compound; space group; system; theory; remark; result
a-InGaZnO₄ model prepared by cooling at 3 K/ps; -; "O atom (neighbours Ga at 1.90 Å (which has 4 O), Ga at 1.98 Å (5 O), In at 2.20 Å (5 O), In at 2.23 Å (5 O); 2.24 Å from the defect) at an O vacancy (charge +2; the missing O was bonded to 3 In; nearest metals In at 1.9 Å, In at 2.3 Å, In at 2.3 Å, Ga at 3.0 Å and Ga at 3.5 Å)"; r2SCAN ΔSCF; "not checked against measurements; a learned potential made the glass; without the cell's charged background, about 0.2 eV higher per unit of positive charge"; core-electron binding energy shift ΔCEBE of O 1s from the O mean in the defect-free film 0.87 eV
Lu₅Ge₃; P6₃/mcm; r2SCAN structure; LAK + Boltzmann transport with a constant mean free path; not checked against measurements; "orbital contribution to the transverse MR ratio (3-axis avg., B·λ = 100 T·nm) 2.0 %; orbital contribution to the transverse MR ratio (3-axis avg., B·λ = 1000 T·nm) 44 %; longitudinal orbital MR (three-axis average, field × mean free path = 100 T nm) 0.77 %; longitudinal orbital MR (three-axis average, field × mean free path = 1000 T nm) 14 %"
B20 RuSi; -; Alᵢ; HSE; -; "nearest-neighbour Al–Si distance, charge state +3 2.25 angstrom; nearest-neighbour Al–Si distance, charge state +2 2.25 angstrom; nearest-neighbour Al–Si distance, charge state +1 2.20 angstrom"
single gas-phase pair of neutral H and Mg atoms; -; lowest electronic state found, classical scattering by the repulsive part of the potential, Mg striking H at rest, by laboratory energy; scalar-relativistic r2SCAN; not checked against measurements; "Sn(E = 2511 eV) 108 eV Å²; Sn(E = 7534 eV) 118 eV Å²; Sn(E = 25112 eV) 111 eV Å²"
single phosphorus atom substituted into the tungsten lattice 4.4 Å beneath the (110) face; -; -; rev-vdW-DF2; -; "height of the phosphorus atom over the uppermost atoms of the pristine surface -4.63 angstrom; off-site relaxation distance of phosphorus 0.21 angstrom; r(P–nearest W) 2.58 angstrom; Bader effective charge of P -0.77 e; largest atomic displacement in the host lattice 0.06 angstrom"
glassy SiO_x at x = 1.75 (Si₄₀O₇₀ structural model); -; reaction Si-O + NH3 → Si-NH2 + H-O of one molecule with one Si-O bond, at one 1.63 Å bond picked for a low product, with the attacked Si bonded to 4 O, and the leaving O to 2 Si at an angle of 139° to the bond; PBE0-D3(BJ) on r2SCAN+rVV10 geometries; "the same calculation in r2SCAN+rVV10 missed its lab check on reaction energies; the glass is a bond-switching model"; energy of reaction from the separated gas molecule and glass, negative when energetically favored -0.22 eV
surface reaction Al(C₂H₅)Br₂_ads → AlBr₂_ads + C₂H₅_ads on Al₃Ti(110), Al termination; -; -; harmonic transition-state theory on optB88-vdW//rev-vdW-DF2; the same calculation in rev-vdW-DF2 missed its lab check on barriers; "decadic logarithm of the forward rate coefficient in s⁻¹ at 200 °C 8.4; decadic logarithm of the forward rate coefficient in s⁻¹ at 300 °C 9.1; decadic logarithm of the forward rate coefficient in s⁻¹ at 400 °C 9.5; common logarithm of the rate constant of the back reaction in s⁻¹ per site, at 300 °C and unit coverages 10.9; log10 of the reactive sticking coefficient at 300 °C 0.0"
La₃Pt₂; R3̄; r2SCAN structure; HSE; -; vF (Fermi-surface average) 2.87 ×10⁵ m/s
Ru adatom on pseudomorphic 2 ML Nb/Ta(110); -; -; r2SCAN+rVV10; "not checked against measurements; the added element's arrangement is assumed"; adatom migration barrier for hopping in the most favorable direction 0.459 eV
unmodified TiN (100) surface; -; ordered monolayer of the phosphonic acid C2H7O3P (R-PO(OH)2 → RPO3H* + ½ H2, R = ethyl); BEEF-vdW on rev-vdW-DF2 geometries; this kind of calculation missed its lab check; grafting density giving the lowest per-molecule energy (of 3.2, 3.74 and 4.48) 3.20 molecules/nm²
the reaction SiH2I2* → SiHI2* + H* on Ni-terminated δ-Ni2Si(100) (axes b < a < c); -; -; harmonic transition-state theory on RPBE//rev-vdW-DF2; "an adsorbate has partly split; it probably has a faster way to split"; "decadic logarithm of the forward rate coefficient in s⁻¹ at 200 °C 13.0; decadic logarithm of the forward rate coefficient in s⁻¹ at 300 °C 13.1; decadic logarithm of the forward rate coefficient in s⁻¹ at 400 °C 13.1"
clean Mo(110) surface; -; "F atom (bonded to C; F-C 1.38 Å; one of 3 alike) of intact adsorbed hexafluoroacetylacetone (enol), coverage 0.89 per nm²"; RPBE ΔSCF on r2SCAN+rVV10 geometries; not checked against measurements; core-level F 1s binding-energy shift (relative to F bonded to C in gaseous Hhfac, 1.34 Å from its heavy neighbour, after adding the adsorbate-free surface's work function) -2.42 eV
third intermediate in the aqueous cleavage of the Si-Si bond of SiH2-SiH2 in the ring SiH2(SiH2)4 (a cluster model of amorphous silicon) by F⁻; -; "3 further explicit waters, etchant at 1 mol/L, associative path; at this point: with the bond broken and a new group on the center"; ωB97M-V/SMD//B3LYP-D4; -; "q_IAO(central Si) 0.90 e; IAO charge q(Si) of the leaving atom -0.35 e"
gas-phase dissociative ionization e⁻ + WPhCl5 → WPhCl4⁺ + Cl + 2 e⁻; -; -; B2GP-PLYP-D3(BJ)//ωB97X-D3(BJ); not checked against measurements; thermochemical threshold at 0 K 9.65 eV
reaction of the HF₂⁻ anion with Al(OH)₂(H₂O)–NHAl(OH)₂(H₂O) (model compound for AlN) that cleaves the Al–N linkage in water; -; 3 further explicit waters, etchant at 1 mol/L, a path on which the metal first binds the new group; B3LYP-D4/C-PCM; "this method missed its lab check; the metal has fewer neighbors than in many solids, so may react far more easily than its film; the metal may hold too few waters; ωB97M-V's barriers on metals are below measured ones; forms with a further bridge, which can be much lower, were left out"; free energy difference at 25 °C between the two points that fix the ωB97M-V barrier (upper minus lower) 41.9 kJ mol⁻¹
hydroxylated α-Al2O3(0001), with 15.3 bridging OH per nm²; -; Al atom (bonded to C, and to 2 O of the surface) of intact adsorbed AlMe, coverage 0.73 per nm²; r2SCAN ΔSCF on r2SCAN+rVV10 geometries; "not checked against measurements; at best metastable, as a reacted form is lower; a bond of the surface opens"; "core-level Al 2p3/2 binding-energy shift (relative to Al bonded to C in gaseous AlMe) -4.77 eV; initial-state part of the Al 2p3/2 shift (relative to Al bonded to C in gaseous AlMe) -2.63 eV; final-state (screening) part of the Al 2p3/2 shift (relative to Al bonded to C in gaseous AlMe) -2.14 eV"